Crystal, Symmetry, System, Functional, Result
CuAu-ordered copper indium diselenide, -, (001)-plane biaxial strain: -2%, WC, wavenumber of the lowest-lying optical phonon at the Brillouin zone centre (negative if imaginary) 48.10 cm⁻¹
Sr2ScTaO6, P4/mmm, -, DFT-PBE, computed E_gap 1.40 eV
trigonal yttrium gallium nitride YGaN₂, "P3m1, No. 156", -, DFT-PBE, density ρ 5.117 g/cm^3; mean distance to the closest neighbouring atom 2.044 angstrom; lattice parameter along the a axis 3.561 angstrom; c lattice constant 5.517 angstrom; mean bond length between the Y site and its 4 nearest neighbours 2.216 angstrom
monoclinic ZnAl₆SiN₈, "Pm, No. 6", -, DFT-PBEsol, computed E_gap 2.75 eV